DFT (PBEsol) predicts that the band of the antisymmetric deformation of CH3 bonded to C (12 modes per cell) at the reacting site after the step O-H* + Hf(OiPr)4 → O-Hf(OiPr)3* + iPrOH on (101)-oriented alpha-cristobalite SiO2 with 4.9 Q3 Si-OH surface sites per nm² (slab model with a cell area of 1.6 nm²) (remark: not checked against measurements; another conformer than in r2SCAN+rVV10; the product may have lower forms; rough, from few k-points) has an in-plane infrared intensity Ix + Iy per cell of 32 km/mol. rev-vdW-DF2 gives the band of the torsion of OH bonded to Hf (mixed with the Hf-O stretch of OH bonded to Hf; one mode per cell) at the reacting site before the step O-H* + AlEt3 → O-AlEt2* + C2H6 on hydroxylated m-HfO2(-111) with 2.3 terminal and 2.3 bridging OH groups per nm² (slab model with a cell area of 1.3 nm²) (remark: not checked against measurements) an IR intensity per cell with the field normal to the surface of 44 km/mol. DFT (PBEsol) gives the band of the O-H stretch of hydrogen-bonded OH bonded to two Al (the lower in wavenumber of 2 such; one mode per cell) at the reacting site after the step O-H* + MoOCl4 → O-MoOCl3* + HCl on hydroxylated α-Al2O3(0001), with 15.3 bridging OH per nm² (1.4 nm² cell) (remark: not checked against measurements; the product may have lower forms) an IR intensity per cell with the field normal to the surface of 94 km/mol. r2SCAN+rVV10 gives the band of the scissor of NH2 bonded to Al and Hf (one mode per cell) at the reacting site before the step N-H* + N-Hf(NH2)3* → (N)2Hf(NH2)2* + NH3 (earlier: HfCl4 binds at N-H and loses Cl as HCl, then NH3 replaces the grafted group's Cl with NH2, releasing HCl (three times)) on AlN(10-10), with one NH2 on each top Al and one H on each top N (0.9 nm² cell) (remark: not checked against measurements) an IR intensity per cell with the field normal to the surface of 0.0 km/mol. rev-vdW-DF2 gives the band of the rock of PH2 bonded to Si (one mode per cell) at the reacting site after the step PH3(g) → PH2* + H* (at the two atoms of one dimer (bare Si and bare Si)) on clean Si0.25Ge0.75(001)-(2×1) surface (slab model with a cell area of 2.5 nm²) (remark: not checked against measurements; the product may have lower forms) an IR intensity per cell with the field normal to the surface of 1.6 km/mol. r2SCAN+rVV10 gives the band of the symmetric Ge-H stretch of GeH3 bonded to Ge (one mode per cell) at the reacting site after the step Ge2H6(g) → Ge2H5* + H* (at two bonded surface atoms (bare Si and bare Si)) on otherwise H-covered Si(110) (1.3 nm² cell) (remark: not checked against measurements; the product may have lower forms) an IR intensity per cell with the field normal to the surface of 49 km/mol. DFT (PBEsol) gives the band of the bend of OH bonded to Ga (the higher in wavenumber of 2 such; one mode per cell) at the reacting site after the step O-H* + O-AlMe2* → (O)2AlMe* + CH4 (earlier: AlMe3 monomer binds at O-H and loses Me as CH4) on amorphous InGaZnO4 with 6.9 OH per nm² (1.2 nm² cell) (remark: not checked against measurements; one small patch, and a learned potential made the glass; another conformer than in r2SCAN+rVV10; the product may have lower forms; rough, from few k-points) an in-plane infrared intensity Ix + Iy per cell of 110 km/mol. DFT (PBEsol) predicts that the band of the C-H stretch of CH2 bonded to C and Ru (the lower in wavenumber of 2 such; one mode per cell) at the reacting site after the step Pt(MeCp)Me3 → C9H15Pt* + H* (Pt(MeCp)Me3 dissociates at a C-H bond of the ring's methyl) on Ru(0001), with a quarter layer of O in hcp hollows (2×2) (1.0 nm² cell) (remark: not checked against measurements; the product may have lower forms) has an IR intensity per cell with the field normal to the surface of 0.5 km/mol. r2SCAN+rVV10 predicts that the band of the antisymmetric C-H stretch of CH3 bonded to N (4 modes per cell) at the reacting site after the step SiMe3(NMe2) → SiMe3* + NMe2* on bare Au(111) (1.2 nm² cell) (remark: not checked against measurements; the real surface's full reconstruction is left out; the product may have lower forms) has an IR intensity per cell with the field normal to the surface of 24 km/mol. r2SCAN+rVV10 predicts that the band of the rock of NH2 bonded to Si (the lower in wavenumber of 2 such; 2 modes per cell) at the reacting site after the step N-H* + MoF6 → N-MoF5* + HF on β-Si3N4(0001) with NH2 and NH coverages of 6.0 and 6.0 nm⁻² (slab model with a cell area of 1.5 nm²) (remark: not checked against measurements; other bonds also changed, which the equation doesn't show; the product may have lower forms) has an IR intensity per cell with the field normal to the surface of 1.3 km/mol. rev-vdW-DF2 predicts that the band of the antisymmetric N-C stretch of CH3 bonded to N (mixed with the rock of CH3 bonded to N; one mode per cell) at the reacting site before the step NMe2* + H* → HNMe2 (earlier: HNMe2 dissociates at a bond to H) on clean Mo(110) (slab model with a cell area of 1.1 nm²) (remark: not checked against measurements) has an IR intensity per cell with the field normal to the surface of 0.0 km/mol. DFT (PBEsol) predicts that the band of the antisymmetric Zr-O stretch of OH bonded to two Zr (2 modes per cell) at the reacting site after the step O-H* + MoO2Cl2 → O-MoO2Cl* + HCl on hydroxylated monoclinic ZrO2(001), with 7.5 bridging OH per nm² (1.1 nm² cell) (remark: not checked against measurements; the product may have lower forms; less sure, as it couples to atoms that were held) has an IR intensity per cell with the field normal to the surface of 3.7 km/mol.